Simulation summary

With LAK on r2SCAN geometries, we obtain for an In atom (neighbours O at 1.98, 2.06, 2.10 and 2.12 Å; nearest metal Ga at 2.95 Å; 2.35 Å from the defect) at an O vacancy (charge +2; the missing O was bonded to 1 In, 1 Ga and 1 Zn; nearest metals Zn at 2.0 Å, In at 2.3 Å, Ga at 2.5 Å, Zn at 3.1 Å and In at 3.3 Å) in amorphous InGaZnO4 quenched at 270 K/ps (remark: such values missed their lab check, which had only other elements; a learned potential made the glass) a ¹¹⁵In C_Q of -399 MHz and a quadrupole asymmetry parameter η of 0.47.
With HSE06 on r2SCAN geometries, we obtain for an In atom (bonded to 5 O; to 6 O without the defect; 2.87 Å from the defect) at interstitial H (charge -1; as a hydroxyl; nearest metals In at 2.3 Å, Zn at 2.5 Å, In at 2.6 Å, Zn at 2.8 Å and In at 2.9 Å) in amorphous phase of In-Ga-Zn-O with 4:2:3 cation stoichiometry (remark: such values missed their lab check, which had only other elements; a learned potential made the glass; metals trap two of the electrons, and in HSE06 such forms are almost never as stable as charge +1; includes a lasting rearrangement of the glass) a ¹¹⁵In C_Q of 157 MHz.
Calculations on an In atom (with a share of the trapped electrons; neighbours O at 2.16, 2.16 and 2.18 Å; nearest metal Zn at 2.70 Å; 1.69 Å from the defect) at an O vacancy (charge 0; the missing O was bonded to 2 In and 2 Zn; nearest metals In at 1.7 Å, Zn at 2.2 Å, In at 2.4 Å, Zn at 2.6 Å and Zn at 3.3 Å) in amorphous In-Zn oxide (In:Zn = 2:1) with LAK on r2SCAN geometries (remark: such values missed their lab check, which had only other elements; a learned potential made the glass; the sign means little, as η is near 1) yield a ¹¹⁵In C_Q of 251 MHz and a quadrupole asymmetry parameter η of 0.94.
Calculations on an In atom (bonded to 5 O at 2.04 to 2.21 Å) in amorphous phase of In-Ga-Zn-O with 4:1:1 cation stoichiometry (defect-free, quenched sample 1) with r2SCAN with semicore states (remark: such values missed their lab check, which had only other elements; a learned potential made the glass) yield a ¹¹⁵In C_Q of 143 MHz.